Computed values

* Hf₂MgN₃ in C2/m, No. 12: r²SCAN smallest principal value of ħω_p 5.03 eV, middle principal plasma frequency normalised by the highest 0.95, fraction of incident solar radiation absorbed by a flat surface 46 %, visible light transmittance of a film 200 nm thick 7 %, plasmonic quality factor −ε1/ε2 at 555 nm 0.00, reflectance (555 nm) 9 %
* magnesium silicon arsenide (310) in C222, No. 21: r²SCAN (remark: may be polar) surface formation energy 0.73 J/m^2
* AlB₂O₆Sc in R3̄, No. 148, temperature: 300: Boltzmann equation in the hybrid HSE06 average lattice thermal conductivity at 300 K (HSE06) 20.9 W/m-K, HSE06 Boltzmann-transport lattice thermal conductivity κl along the poorest-conducting direction at 300 K 18.94 W/m-K, max/min LTC anisotropy at 300 K (DFT-HSE06 + BTE) 1.15, mean relative phonon linewidth at 300 K (BTE, HSE06) 0.84 %, coherence (tunnelling) conductivity normalised to total κL at 300 K (HSE06 + BTE) 1.76 %
* Na3Ba2N in P-3m1: r²SCAN average interband ε2 from 800 to 2500 nm 14.9, volume-normalized absorption cross-section of a small spherical particle in water, averaged over λ = 700–1350 nm 19.7 μm² per μm³, volume-normalized absorption cross-section of a small spherical particle in water, averaged over λ = 400–700 nm 48.8 μm² per μm³
* Ca₂LiOSb (101) in P4/mmm, No. 123: r2SCAN+rVV10 (remark: may be polar) surface formation energy 1.58 J/m^2
* BeAl2Se4 in I-42m: r2SCAN+rVV10 modulus of elasticity in shear 34 GPa, tensile modulus 84 GPa
* Se₂Te in C2, No. 5: r2SCAN+rVV10 κ_lat along the a axis at 300 K from the phonon Boltzmann equation in r2SCAN 1.10 W/m-K, lattice thermal conductivity along the b axis at 300 K (BTE, r2SCAN) 1.57 W/m-K, phonon thermal conductivity along the c axis at 300 K from r2SCAN Boltzmann transport calculations 3.66 W/m-K, MFP below which phonons contribute 50% of κ_lat at 300 K (r²SCAN, BTE) 16.9 nm, Tr(κL)/3 of the isotopically pure material at 300 K (BTE, r2SCAN functional) 2.14 W/m-K, four-phonon contribution to the total scattering rate of heat-carrying phonons at 300 K (BTE, r2SCAN) 8.1 %
* Nb2SiTe4 in P-1, temperature: 300: HSE06+D3 proportion of heat-carrying phonon scattering due to 4-phonon interactions at 300 K (Peierls-Boltzmann equation, HSE06 hybrid functional) 2.1 %, thermal-conductivity-weighted median phonon mean free path at 300 K from HSE06 BTE calculations 121.8 nm
* NaSbSn in P6₃mc, No. 186: HSE06 calculated minimum direct band gap 0.85 eV, ρ_calc 4.56 g cm⁻³, energy relative to the most stable decomposition products -4 meV/atom
* BiSiTe₃ in R3̄, No. 148: Meep, on r2SCAN with the gap of HSE06 extinction ratio of the wire grid at 365 nm 40.3 dB, transmission of the wire grid at 365 nm 66 %
* Ca2Pd6Be in Fm-3m: r²SCAN mean atomic volume 16.4 A^3/atom
* BaSe₃Zn₂ in Pmn2₁, No. 31, wavelength: 355, thickness: 2000, diameter: 80, bias: 5, gap: HSE06, bands: semilocal: a photodiode's simulation (drift-diffusion, with HSE06's gap and AMSET on r2SCAN's bands) photodiode 3 dB bandwidth 4.71 GHz, QE at 355 nm 100 %, efficiency-bandwidth product 4.71 GHz, saturation photocurrent per unit area 330.6 A/cm²
* NaSbTe₂ in R3̄m, No. 166: r2SCAN+rVV10 mean atomic volume 31.0 A^3/atom
* As₂Be₃Li₃P in Cmme, No. 67: r²SCAN ΔEf -0.61 eV per atom
* LiTe₄Ti₂ in P3̄m1, No. 164: r2SCAN+rVV10 mean atomic volume 25.2 A^3/atom
* B₆Nb₅Ni₂Tc in Cm, No. 8: r²SCAN minimum over directions of the phonon-limited resistivity ρ at 300 K (r2SCAN, with SOC correction if any) 48.73 micro-ohm cm